{"formula": "a-InGaZnO4 at a low density of 5.53 g/cm³", "case": "O atom (bonded to 2 In and 1 Zn; 2.88 Å from the defect) at interstitial H (charge +1; as a hydroxyl; nearest metals Zn at 2.5 Å, Zn at 2.5 Å, In at 2.8 Å, Zn at 3.4 Å and In at 3.5 Å)", "xc": "HSE06 on r²SCAN geometries", "remark": "such values missed their lab check; a learned potential made the glass", "¹⁷O quadrupolar coupling constant C_Q [MHz]": 5.26}
{"formula": "lone Co adatom on 1.5% biaxially compressed Cu(100)", "xc": "r²SCAN+rVV10", "remark": "not checked against measurements", "lowest hopping diffusion barrier [eV]": 0.585, "adatom–substrate atom exchange barrier [eV]": 1.077}
{"formula": "low-cristobalite SiO2 (101) facet terminated by single silanols at 4.9/nm²", "case": "C atom (in C4H9AlO; bonded to 3 H and Al) of the adsorbed product of the step O-AlMe(OiPr)* + H → O-AlMe(OCMe2)* + H2 (earlier: AlMe2(OiPr) monomer binds at O-H and loses Me as CH4), coverage 0.61 × 10¹⁴ cm⁻²", "xc": "r²SCAN+rVV10", "remark": "the product may have lower forms", "C-H bond distance [Å]": 1.09, "C-Al bond distance [Å]": 1.94, "height along the surface normal, measured from the adsorbate-free slab's topmost heavy atom [Å]": 2.3}
{"formula": "decomposition of surface-bound AlHF to surface-bound AlH and fluorine adatom on Mo(110)", "xc": "RPBE//rev-vdW-DF2", "barrier height from the adsorbed reactant to the transition state [eV]": 1.25}
{"formula": "unsupported 6-cation-layer slab model of the (01-12) surface of α-Al2O3 (corundum, R-3c)", "case": "hkl relative to a 4.8 Å × 4.8 Å × 13.0 Å cell, unpassivated", "xc": "r²SCAN+rVV10", "remark": "not checked against measurements", "surface energy (mean of both faces) [J m-2]": 2.19, "energy relative to the bulk α (corundum, R-3c) phase [meV per cation]": 553.9, "absolute electrostatic potential energy difference between the vacuum regions on either side of the slab [eV]": 0.01}
{"formula": "clean Ge(001)-2×1", "case": "reaction SnCl4(g) → SnCl3* + Cl* (dissociative adsorption; the two halves go to neighbouring atoms of two dimers in one row) at whichever two nearby dimer atoms give the lowest path (bare Ge and bare Ge), 2.56 nm² cell", "xc": "r²SCAN+rVV10", "ZPE contribution to the overall reaction energy, from the separated reactants to the product [eV]": 0.02}
{"formula": "Mn at the (10-12)[1-210] symmetric tilt grain boundary in hcp Ru", "case": "substituting for Ru, 1.46 solute atoms per nm²", "xc": "PBEsol + Landauer transport", "remark": "the same calculation in r2SCAN missed its lab check on pure metals' clean boundaries; what a magnetic solute adds depends strongly on the functional; the functionals differ on the solute's moment; may not be converged", "spin-up specific resistance [fΩ m²]": 1.07, "spin-resolved specific resistance (spin down) [fΩ m²]": 1.05}
{"formula": "cubic boron phosphide", "case": "phosphorus-site tin, q = -1, defect density 1×10²⁰ cm⁻³, without phonon-carrier scattering", "xc": "HSE06 (partly with r²SCAN force constants) + T-matrix and Boltzmann transport", "remark": "the same calculation in r2SCAN missed its lab check on dopants that give free carriers", "200 K lattice thermal conductivity [W/m·K]": 239, "400 K lattice thermal conductivity [W/m·K]": 127, "600 K lattice thermal conductivity [W/m·K]": 91.9}
{"formula": "one Cl atom replacing one O atom in amorphous In-Ga-Zn oxide (In:Ga:Zn atomic ratio 1:1:4)", "xc": "HISS", "remark": "a learned potential made the glass; not checked against measurements; some of its traps are shallow in r2SCAN, and may ionise in a larger cell", "standard deviation of the ε(+1/-1) transition level across defect sites [eV]": 0.25}
{"formula": "Pca2_1 HfO2:(Al,Sc) with 6.25% Al and 6.25% Sc on the cation sublattice and 3.12% charge-compensating V_O on the O sublattice", "case": "stress-free, one Hf28Al2Sc2O62 SQS, homogeneous ferroelectric reversal, oxygen shifting across the cation planes via the Pbcm phase", "xc": "DFT (PBEsol)", "remark": "not checked against measurements", "polarization reversal barrier [meV per formula unit]": 173.3, "energy of the switched state relative to the initial state, with the dopant sites unchanged [meV per formula unit]": 29.7, "half of the polarisation reversal 2P_s along the c-axis [μC cm⁻²]": 76.4}
{"formula": "gas-phase dissociative electron attachment e⁻ + GeMe2Br2 → GeMe2Br + Br⁻", "xc": "ωB97M-V//ωB97X-D3(BJ)", "remark": "not checked against measurements", "minimum energy thermochemically required for the reaction at 0 K [eV]": 0.33}
{"formula": "neutral Fe atom interacting with a neutral Se atom in vacuum", "case": "lowest electronic state found, unrestricted calculation", "xc": "scalar-relativistic r²SCAN", "net number of unpaired electrons at 2 Å": 4}
{"formula": "amorphous In-Ga-Zn oxide (In:Ga:Zn = 2:1:1)", "case": "Zn atom (bonded to 5 O; 3.24 Å from the defect) at interstitial H (charge -1; as H on metal; nearest metals Ga at 1.8 Å, In at 2.1 Å, Zn at 2.6 Å, Zn at 2.7 Å and In at 3.0 Å)", "xc": "r2SCAN meta-GGA", "remark": "not checked against measurements; a learned potential made the glass; usually not the lowest form at this charge; without the cell's charged background, about 0.2 eV higher per unit of positive charge; with the core hole its sign may differ", "initial-state contribution to the Zn 1s binding energy shift from the average over Zn atoms in the defect-free film [eV]": -0.06, "initial-state Zn 1s core-level shift (CLS) from the same atom's binding energy in the pristine structure [eV]": 0.01}
{"formula": "Sb ad-cluster of 4 atoms on W(110)", "case": "no reaction with the surface", "xc": "RPBE", "remark": "the same calculation in r2SCAN+rVV10 missed its lab check; a much lower form may have been missed; a larger cell may hold a lower, longer shape", "energy of the heaped or upright form less the flat-lying form [eV]": 4.31}
{"formula": "neutral Na atom interacting with a neutral Mg atom in vacuum", "case": "pair energy minus the sum of the isolated-atom energies, lowest state found", "xc": "scalar-relativistic LDA", "remark": "not checked against measurements", "interatomic potential energy U(r) at r = 0.1 Å [eV]": 9921.9, "interatomic potential energy U(r) at r = 0.125 Å [eV]": 6967.5, "interatomic potential energy U(r) at r = 0.15 Å [eV]": 5153.3, "interatomic potential energy U(r) at r = 0.2 Å [eV]": 3097.9, "interatomic potential energy U(r) at r = 0.25 Å [eV]": 1979.8, "interatomic potential energy U(r) at r = 0.3 Å [eV]": 1312.7}
{"formula": "non-crystalline HfO2 with 6.7 surface OH groups per square nanometer", "case": "reaction O-H* + MoOF4 → O-MoF4(OH)*, supercell area 1.19 nm², p_gas = 10 Pa", "xc": "transition-state theory on rev-vdW-DF2//r²SCAN+rVV10", "remark": "this method missed its lab check on sticking probabilities; a higher saddle may lie on the way; includes a rearrangement of the surface; one patch of a glass that a learned potential made; other bonds change too; the adsorbed molecule has a nearly broken bond; the saddle may be that of another motion; with estimated vibrations", "log10 k_fwd (k_fwd in s⁻¹, adsorbed reactant) at 250 °C": 0.2}
{"formula": "gas-phase reaction La(iPr-amd)3 + H2O → La(OH)(iPr-amd)2 + HiPr-amd", "case": "iPr-amd: N,N'-diisopropylacetamidinato", "xc": "r²SCAN-D4//PBE0-D3(BJ)", "remark": "not checked against measurements; the saddle lies below the separated products; the reactants first form a complex; the barrier from the reactants' complex may be much higher", "H_TS − ΣH(separated reactants) at 298 K, one step [kJ mol⁻¹]": -73.9}
{"formula": "amorphous Ga2O3", "case": "Ga atom (with a share of the trapped electrons; neighbours O at 1.95, 1.97 and 1.98 Å; nearest metal Ga at 2.46 Å; 2.45 Å from the defect) at an O vacancy holding one H (charge -1; as H on metal; the missing O was bonded to 3 Ga; nearest metals Ga at 1.7 Å, Ga at 1.8 Å, Ga at 2.5 Å, Ga at 3.0 Å and Ga at 3.7 Å)", "xc": "r2SCAN meta-GGA", "remark": "not checked against measurements; a learned potential made the glass; metals trap two of the electrons, and in HSE06 such forms are almost never as stable as charge +1; without the cell's charged background, about 0.2 eV higher per unit of positive charge; with the core hole its sign may differ", "initial-state contribution to the Ga 1s binding energy shift from the average over Ga atoms in the defect-free film [eV]": 0.32, "initial-state Ga 1s core-level shift (CLS) from the same atom's binding energy in the pristine structure [eV]": -0.07}
{"formula": "gaseous TaMeCl", "case": "name: chloro(methyl)tantalum", "xc": "binary-encounter-Bethe (BEB) theory on Hartree-Fock orbitals with an ωB97M-V threshold", "remark": "not checked against measurements; Hartree-Fock's electronic state may differ from DFT's; a ground state's spin is unsure", "k_ion (Maxwellian electrons, k_BT = 2 eV) [m³/s]": 7.1e-16, "k_ion (Maxwellian electrons, k_BT = 3 eV) [m³/s]": 4.3e-15, "k_ion (Maxwellian electrons, k_BT = 5 eV) [m³/s]": 2.2e-14, "k_ion (Maxwellian electrons, k_BT = 10 eV) [m³/s]": 9.7e-14}
{"formula": "4H-silicon carbide", "case": "iron interstitial, M_tot = 3 μ_B at q = +1, M_tot = 2 μ_B at q = 0, metastable state at q = +1", "xc": "HSE06 hybrid DFT", "remark": "such values missed their lab check", "Franck–Condon energy E_FC in final charge state +1, from the ground-state geometry of initial charge state 0 [eV]": 0.39, "HR factor, q = +1, starting at the q = 0 geometry": 6.1, "effective phonon frequency ħΩ for charge state +1 in the +1/0 configuration coordinate diagram [meV]": 56, "Franck–Condon energy E_FC in final charge state 0, from the ground-state geometry of initial charge state +1 [eV]": 0.38, "HR factor, q = 0, starting at the q = +1 geometry": 5.8, "effective phonon frequency ħΩ for charge state 0 in the +1/0 configuration coordinate diagram [meV]": 57}
{"formula": "AlH2(N(CH3)2)/IrAl(110) (Al/Ir termination)", "xc": "detailed balance with unit sticking on RPBE//rev-vdW-DF2", "remark": "the same calculation in rev-vdW-DF2 missed its lab check on binding energies; a bond is so stretched that an adsorbate may be little more than its pieces", "desorption rate constant at 200 °C, log10(k/s⁻¹)": -14.8, "desorption rate constant at 300 °C, log10(k/s⁻¹)": -9.4, "desorption rate constant at 400 °C, log10(k/s⁻¹)": -5.6}
{"formula": "SiH3N(CH3)2 adsorbed on Si-terminated NiSi2(111)", "xc": "rev-vdW-DF2", "shortest interfacial N–Si bond, adsorbate N to surface Si [Å]": 2.06, "longest carbon-nitrogen bond length in the adsorbate [Å]": 1.50, "N–Si bond length in the adsorbate [Å]": 1.83, "longest silicon-hydrogen bond length in the adsorbate [Å]": 1.50}
{"formula": "ZnMe2 adsorbed on Si(100)-(2×1), with one Cl on each dimer atom", "case": "coverage 0.85 per nm², reacted: split into ZnCH3Cl (with Cl from the surface, unbound) and CH3 (on Si), 1 Zn-C bond opened", "xc": "ωB97M-V//r²SCAN+rVV10", "remark": "not checked against measurements; other products may be lower", "reactive adsorption energy from the gas (negative if exothermic) [eV]": -1.17}
{"formula": "non-crystalline Si3N4 with 4.3 surface NH2 and 4.3 surface NH per square nanometer", "case": "reaction Mo(cht)(CO)3 → Mo(cht)(CO)2* + CO (Mo(cht)(CO)3 = tricarbonyl(cycloheptatriene)molybdenum) at a full inhibitor layer of acetylacetone (enol) (bound by Hacac + NH2* → C5H7O2* + NH3; 3.4 per nm²), 1.16 nm² supercell", "xc": "ωB97M-V//r²SCAN+rVV10", "remark": "not checked against measurements; from a constrained structure, not a true saddle; its edge-sharing tetrahedra may be unusually reactive; one patch of a glass that a learned potential made; the slab has a lower form", "E_TS relative to the separated reactants [eV]": 5.52, "activation barrier relative to the adsorbed state [eV]": 6.20, "ΔE‡ shift of the TS level by the inhibitor (inhibited − uninhibited, best site on each) [eV]": 4.98}
{"formula": "solid Mo(C4H6)3 (C4H6 has SMILES C=CC=C)", "case": "molecular crystal, P63/m, Z = 2 (primitive cell), ordered model of the disordered structure", "xc": "r²SCAN-D4//rev-vdW-DF2", "remark": "the same calculation in rev-vdW-DF2 missed its lab check on differences between like compounds; melting and decomposition are ignored; this method overstates metal-organics' vapor pressures, on average over tenfold", "log₁₀[p_vap(25 °C)/Pa]": 0.2, "log₁₀[p_vap(75 °C)/Pa]": 2.2, "log₁₀[p_vap(125 °C)/Pa]": 3.7, "log₁₀[p_vap(175 °C)/Pa]": 4.9, "temperature for a sublimation pressure of 1 Torr [K]": 345}
{"formula": "the reaction cyclo[CCH2CH2CHCHCHCH2CH]* → cyclo[CCCH2CH2CHCHCHCH2]* + H* on Rh(211)", "xc": "harmonic transition-state theory on optB88-vdW//rev-vdW-DF2", "remark": "the same calculation in rev-vdW-DF2 missed its lab check on barriers", "log10 of the forward rate constant in s⁻¹ at 200 °C": 9.1, "log10 of the forward rate constant in s⁻¹ at 300 °C": 9.8, "log10 of the forward rate constant in s⁻¹ at 400 °C": 10.3, "log10 of the reverse rate constant in s⁻¹ at 300 °C, per site at unit coverages": 4.2}
{"formula": "heavily doped Ge (Fd-3m) with As substituting for 1.85% of the host atoms (8.1×10²⁰ cm⁻³)", "case": "periodically doped with neutral impurities, r2SCAN cell parameters from before doping, excluding SOC, CB edge read at the L point", "xc": "LAK on r²SCAN geometries", "remark": "the same calculation in HSE06 missed its lab check", "theoretical bandgap shift upon doping, measured between the host-like band edges [eV]": -0.067}
{"formula": "dissociative attachment process e + FeO(OH) → O⁻ + Fe(OH) in the gas phase", "xc": "CCSD(T)//ωB97X-D3(BJ)", "remark": "not checked against measurements; some of this molecule's thresholds have a large triples correction; a ground state's spin is unsure", "minimum energy thermochemically required for the reaction at 0 K [eV]": 3.32}
{"formula": "hexagonal La2O3", "sg": "P-3m1", "case": "N on O's site next to a vacancy of La, in its lowest form at each charge", "xc": "r2SCAN meta-GGA", "remark": "not checked against measurements", "lowest principal elastic dipole moment at charge +2 and E_F = E_v (positive sign: defect expands the lattice) [eV]": -0.7, "median eigenvalue of P_ij for q = +2 and E_F = E_v (positive = lattice expansion) [eV]": 0.0, "maximum eigenvalue of the elastic dipole tensor P_ij for q = +2 and E_F = E_VBM (positive = expansive) [eV]": 8.6}
{"formula": "a-In–Ga–Zn–O with cation ratio In:Ga:Zn = 1:1:2", "case": "Zn atom (with a share of the trapped electrons; neighbours O at 1.94, 2.02 and 2.02 Å; nearest metal In at 2.66 Å; 1.62 Å from the defect) at an O vacancy (charge 0; the missing O was bonded to 1 In, 1 Ga and 2 Zn; nearest metals Zn at 1.6 Å, In at 1.9 Å, Zn at 2.3 Å, Ga at 2.5 Å and Zn at 3.2 Å)", "xc": "r²SCAN ΔSCF", "remark": "not checked against measurements; a learned potential made the glass; it may ionize in a larger cell; includes a lasting rearrangement of the glass", "ΔBE(Zn 2p) relative to the Zn mean in the defect-free film [eV]": -0.42}
{"formula": "AgPt5Si", "sg": "P4/mmm", "xc": "r2SCAN meta-GGA", "remark": "not checked against measurements", "open-sheet share of the Fermi surface area [%]": 67, "closed electron pocket share of the Fermi surface area [%]": 24, "closed hole pocket share of the Fermi surface area [%]": 7}
{"formula": "H at an interstitial site in amorphous In-Zn oxide (In:Zn = 1:2 at. ratio)", "case": "charge state q = -1, hydroxyl with r(O–Zn) = 1.98, 2.12 Å, r(O–In) = 2.57 Å and r(H···O) = 2.33 Å to the next O", "xc": "r2SCAN meta-GGA", "remark": "a learned potential made the glass; this method's wavenumbers just missed their lab check", "harmonic O–H bond-stretching wavenumber [cm⁻¹]": 3619, "O–H distance [Å]": 0.973, "Bader net charge on hydrogen [e]": 0.57}